Compound; Space group; Case; Functional; Remark; Direct multiphonon hole capture cross-section at 300 K, charge state -1 [cm²]
monoclinic HfO2; P2_1/c, monoclinic; Hg replacing Hf (Hg_Hf), N↑ − N↓ equivalent to 0 μB at q = 0 and 1 μB at q = -1; DD-r2SCAN + one-dimensional multiphonon theory with HSE06 coupling; "a lower electronic state was found; the carrier changes its orbital on the way; one vibration describes it poorly; the host also self-traps holes; near or past the s-wave limit, so it only shows fast capture; such values missed their lab check badly, and real capture can be far faster"; 6.5e-14